Computed values

When the reaction GaCl3 → GaCl2* + Cl* at a full inhibitor layer of aniline (bound by aniline + OH* → C6H6N* + H2O; 4.2 per nm²), less one molecule per cell, on a-HfO2 slab with 6.7 surface OH per nm² (at a gas pressure of 10 Pa, in a 1.19 nm² simulation cell) is calculated with transition-state theory on r2SCAN+rVV10 (remark: not checked against measurements; in the adsorbed product the ligand only bridges to the surface; one patch of a glass that a learned potential made; the product can fall back, so it assumes a further step that takes 1 s; with estimated vibrations), the log10(r_net / s⁻¹) per site at 150 °C, competing reactions neglected is -5.0, the log10(r_net / s⁻¹) per site at 250 °C, competing reactions neglected is -6.1 and the log10(r_net / s⁻¹) per site at 350 °C, competing reactions neglected is -7.3.